First-principles data

rhombohedral CoNi2PdTe6 (R3), point defect Cu_Ni (next to 1 Pd and 6 Te), 1 out of 6 by HSE (remark: doubtful: it includes the strain energy of another functional's geometry) -> substitution energy E_sub 0.57 eV